| Formula | Space group | System | Theory | Vacuum work function [eV] |
|---|---|---|---|---|
| FeIr3 | I4/mmm | (001) facet, 2 Ir termination above FeIr | r2SCAN | 5.26 |
| Nb2Ru | P-3m1 | (10-10) facet, NbRu termination above 2 Nb | r2SCAN | 3.88 |
| Ti6Rh7Al16 | Fm-3m | (100) facet, 4 Al termination above Ti4Rh3 | r2SCAN | 3.89 |
| NbO2 (niobium dioxide) | I4_1/a | (101) facet, 2 O termination above 2 O and Nb | r2SCAN | 3.90 |
| Sb8Te3 | R-3m | (01-12) facet, Te termination above Sb | r2SCAN+rVV10 | 4.37 |
| LiCu2Si | Fm-3m | (111) surface, ending in half a plane of Li over Cu | r2SCAN | 3.20 |
| Cu3Au-type Pt3In | - | (111) facet, Pt3In termination above Pt3In | r2SCAN | 4.90 |
| Co2N | Pnnm | (010) surface, ending in half a plane of N over Co | r2SCAN | 5.27 |
| Ni2Pd5 | I4/mmm | (107) facet, NiPd2 termination above Pd | r2SCAN | 5.03 |
| MgAl7 | Fm-3m | (110) facet, MgAl3 termination above 4 Al | r2SCAN | 3.92 |
| SrMo6Se4S4 | P1 | (001) facet, Sr termination above Se and Mo | r2SCAN | 2.79 |
| Sc3RuRh2Ge3 | Amm2 | (011) facet, half a plane of Ge termination above Rh | r2SCAN | 4.44 |